First-principles data

With r2SCAN ΔSCF on r2SCAN+rVV10 geometries, we obtain for a surface N atom (bonded to H and Si, and to Ru of the adsorbate; accepting an H bond from N; level with the adsorbate-free surface's top heavy atom) beside the adsorbed product of the step N-H* + Ru(EtCp)2 → N-Ru(EtCp)* + EtCpH on Si3N4(0001) (β phase, NH2: 6.0 nm⁻², NH: 6.0 nm⁻²) (adsorbed at an areal density of 0.67/nm²) (remark: its lab check passed, but had no case like this; the product may have lower forms) a core-level N 1s binding energy (from the vacuum level of the adsorbate-free surface, calibrated to one measured line) of 400.58 eV, a core-level N 1s binding-energy shift (relative to the substrate's own line) of 0.16 eV, an initial-state part of the N 1s shift (relative to the substrate's own line) of 0.48 eV and a final-state (screening) part of the N 1s shift (relative to the substrate's own line) of -0.32 eV.
Calculations on the reaction ethanedithiol → C2H5S2* + H* (by S-H scission; ethanedithiol = 1,2-ethanedithiol) on bare Cu(111) (0.88 nm² cell) with optB88-vdW//r2SCAN+rVV10 (remark: r2SCAN+rVV10 missed its lab check on barriers) yield an activation barrier (from the adsorbed state) of 0.42 eV and a transition-state energy (relative to the separated reactants) of -0.54 eV.
With PBEsol on HSE06 geometries, we obtain for the V(O)–Hf(Si) center in quartz (SiO2) (space group P3_221, no. 154) (charge -1, spin 1/2, about C1 symmetry, nucleus: O with 2 Si at 1.60 to 1.62 Å, 3.58 Å from the atom with the most spin) (remark: a lower, rearranged state exists) an isotropic ¹⁷O hyperfine coupling a of -16.7 MHz, an axial ¹⁷O hyperfine coupling b (A∥ = a + 2b) of -0.89 MHz, a quadrupole coupling eQVzz/h of ¹⁷O of -5.19 MHz and a net spin on the atom (in its Voronoi cell) of 0.033 electrons.
Calculations on the reaction H* + H* → H2(g) (recombinative desorption) at the two atoms of one dimer (Si-H and Si-H) on Si(001)-(2×1):H at an in-plane strain of −3.0% (periodic surface cell, 2.22 nm²) with transition-state theory on ωB97M-V//r2SCAN+rVV10 (remark: r2SCAN+rVV10 missed its lab check on barriers) yield a log10 of the rate constant of crossing the barrier in s⁻¹ (400 °C) of -8.0, a log10 of the rate constant of crossing the barrier in s⁻¹ (600 °C) of -3.1, a log10 of the rate constant of crossing the barrier in s⁻¹ (800 °C) of 0.0 and a log10 of the rate constant of crossing the barrier in s⁻¹ (1000 °C) of 2.2.